DFT results

Compound & Symmetry & Case & Method & Remark & Result \\
\hline
ordered Zr$_{0.5}$Ti$_{0.5}$Pd$_{3}$ & P6$_{3}$/mmc & - & HISS & - & D(E) averaged from about 0.4 eV below to about 0.4 eV above E$_{F}$ 0.214 states/eV per atom; mixing energy relative to TiPd$_{3}$ and ZrPd$_{3}$ in the P63/mmc structure 8.708 meV/atom \\
L12 TaCo$_{3}$ & - & - & N12 & - & D(E) averaged from about 0.4 eV below to about 0.4 eV above E$_{F}$ 1.069 states/eV per atom \\
Sc$_{3}$Pt$_{2}$Au & P4/mmm & neutral Au on the Pt site, supercell of 24 atoms & r2SCAN+SOC & - & D(E) averaged from about 0.4 eV below to about 0.4 eV above E$_{F}$ 0.574 states/eV per atom \\
NbMoS$_{2}$Se$_{2}$ & Pm & - & r2SCAN meta-GGA & - & D(E) averaged from about 0.4 eV below to about 0.4 eV above E$_{F}$ 0.346 states/eV per atom \\
MgRh$_{2}$NiN & P4/mmm & - & DFT (PBEsol) & - & D(E) averaged from about 0.4 eV below to about 0.4 eV above E$_{F}$ 0.730 states/eV per atom \\
rock-salt ScS & Fm-3m & K substituting for Sc, 1 in 16 & DFT (PBEsol) & - & D(E) averaged from about 0.4 eV below to about 0.4 eV above E$_{F}$ 0.499 states/eV per atom \\
Zr$_{4}$AuGe & P4/mcc & - & HSE06 hybrid DFT & - & D(E) averaged from about 0.4 eV below to about 0.4 eV above E$_{F}$ 0.698 states/eV per atom \\
MoMn2Al & Fm-3m & neutral Mn-on-Mo antisite, 32-atom cell & r2SCAN meta-GGA & doubtful & D(E) averaged from about 0.4 eV below to about 0.4 eV above E$_{F}$ 0.506 states/eV per atom; largest single-site spin moment (m$_{max}$) 3.527 μB \\
AuSbTe2 & Cmmm & neutral Au interstitial, 32-atom cell & r2SCAN meta-GGA & - & D(E) averaged from about 0.4 eV below to about 0.4 eV above E$_{F}$ 0.436 states/eV per atom \\
orthorhombic tungsten diphosphide & - & substitutional Na on the W site, 1-in-12 replacement & SOGGA & - & D(E) averaged from about 0.4 eV below to about 0.4 eV above E$_{F}$ 0.239 states/eV per atom \\
TiMo2Si2C5 & P3m1 & Ga substituting for Si (site 1 of 2), 1 in 8 & MS-PBEl & - & D(E) averaged from about 0.4 eV below to about 0.4 eV above E$_{F}$ 0.465 states/eV per atom \\
LaRhGa & P4/nmm & substitutional Ge on the Ga site, 1-in-8 replacement & r2SCAN meta-GGA & - & D(E) averaged from about 0.4 eV below to about 0.4 eV above E$_{F}$ 0.657 states/eV per atom \\
Ca$_{2}$AgSi$_{3}$ & Fmmm & substitutional Pd on the Ag site, 1-in-4 replacement & DFT-LDA & - & D(E) averaged from about 0.4 eV below to about 0.4 eV above E$_{F}$ 0.270 states/eV per atom \\
CaYNi$_{2}$As$_{2}$ & P$\bar{3}$m1 & substitutional La on the Ca site, 1-in-4 replacement & DFT-LDA & - & D(E) averaged from about 0.4 eV below to about 0.4 eV above E$_{F}$ 0.534 states/eV per atom \\
YCo$_{2}$P$_{2}$ & P$\bar{3}$m1 & - & HSE06 hybrid DFT & - & D(E) averaged from about 0.4 eV below to about 0.4 eV above E$_{F}$ 0.454 states/eV per atom \\
ordered MoGe$_{0.5}$Si$_{1.5}$ & P4mm & substitutional Ga on the Ge site, 1-in-4 replacement & vdW-DF3-opt2 & - & D(E) averaged from about 0.4 eV below to about 0.4 eV above E$_{F}$ 0.227 states/eV per atom \\
Pt2CuZn & I4/mmm & neutral Pt-on-Cu antisite, 32-atom cell & HSE06 hybrid DFT & - & D(E) averaged from about 0.4 eV below to about 0.4 eV above E$_{F}$ 0.308 states/eV per atom \\
PdCuAl$_{2}$ & P4/mmm & - & GAM & - & D(E) averaged from about 0.4 eV below to about 0.4 eV above E$_{F}$ 0.203 states/eV per atom \\
Hf$_{6}$ZrC$_{3}$N$_{4}$ & C2/m & neutral Hf monovacancy (next to 6 C), supercell of 42 atoms & r2SCAN meta-GGA & - & D(E) averaged from about 0.4 eV below to about 0.4 eV above E$_{F}$ 0.220 states/eV per atom \\
BaVNiAs2 & I-4m2 & - & SOGGA & - & D(E) averaged from about 0.4 eV below to about 0.4 eV above E$_{F}$ 0.584 states/eV per atom; spin polarization around the Fermi energy 40.63 %; largest single-site spin moment (m$_{max}$) 1.159 μB \\
Ti$_{3}$NbPt$_{12}$ & P4/mmm & neutral Ti monovacancy (site 1 of 2), supercell of 32 atoms & AM05 & - & D(E) averaged from about 0.4 eV below to about 0.4 eV above E$_{F}$ 0.533 states/eV per atom \\
TaSe2 & P-6m2 & Ge substituting for Se (site 1 of 4), 1 in 24 & rVV10 & - & D(E) averaged from about 0.4 eV below to about 0.4 eV above E$_{F}$ 0.681 states/eV per atom \\
filled skutterudite LaRu$_{4}$As$_{12}$ & - & - & rev-vdW-DF2 & - & D(E) averaged from about 0.4 eV below to about 0.4 eV above E$_{F}$ 0.435 states/eV per atom \\
MgRh$_{2}$In & P4/mmm & - & HISS & - & D(E) averaged from about 0.4 eV below to about 0.4 eV above E$_{F}$ 0.258 states/eV per atom \\
YTiCu$_{2}$Pd$_{4}$ & Pmm2 & - & HSE12s & - & D(E) averaged from about 0.4 eV below to about 0.4 eV above E$_{F}$ 0.432 states/eV per atom; mixing energy relative to YTiPd$_{6}$ and YTiCu$_{6}$ in the Pmm2 structure -77.41 meV/atom \\
Hf3AuCu2Zn3 & P31m & - & DFT (PBEsol) & - & D(E) averaged from about 0.4 eV below to about 0.4 eV above E$_{F}$ 0.600 states/eV per atom \\
Zr$_{2}$V$_{2}$Cu$_{3}$AgGa$_{8}$ & Fmm2 & - & r2SCAN+D3(BJ)-ATM & doubtful: the cells may be in different spin or electronic states, so their differences needn't come from the stated change & D(E) averaged from about 0.4 eV below to about 0.4 eV above E$_{F}$ 0.544 states/eV per atom \\
stannous telluride (SnTe) & Fmmm & - & HSE06 hybrid DFT & - & D(E) averaged from about 0.4 eV below to about 0.4 eV above E$_{F}$ 0.183 states/eV per atom \\
CrTi$_{2}$ZrN$_{4}$ & P4/mmm & - & OFR2 & - & D(E) averaged from about 0.4 eV below to about 0.4 eV above E$_{F}$ 0.415 states/eV per atom; spin polarization around the Fermi energy 0.95 %; largest single-site spin moment (m$_{max}$) 2.573 μB \\
YRhPtSi$_{2}$ & Cmme & substitutional Lu on the Y site, 1-in-6 replacement & DFT (PBEsol) & - & D(E) averaged from about 0.4 eV below to about 0.4 eV above E$_{F}$ 0.358 states/eV per atom \\
MnPd14Ag & P4/mmm & neutral B interstitial, 32-atom cell & r2SCAN meta-GGA & - & D(E) averaged from about 0.4 eV below to about 0.4 eV above E$_{F}$ 1.008 states/eV per atom; spin polarization around the Fermi energy -13.14 %; largest single-site spin moment (m$_{max}$) 4.285 μB \\
ordered HfS$_{0.4}$Se$_{1.2}$Te$_{0.4}$ & P3m1 & neutral O interstitial, supercell of 45 atoms & HSE12 & doubtful: the average over energy may be far from the value at the Fermi level itself, and can even change the other way & D(E) averaged from about 0.4 eV below to about 0.4 eV above E$_{F}$ 0.089 states/eV per atom \\